{"formula": "Y2ScAl2InN6", "sg": "C2/m, #12", "xc": "DFT-PBEsol", "average electron effective mass [m0]": 0.36}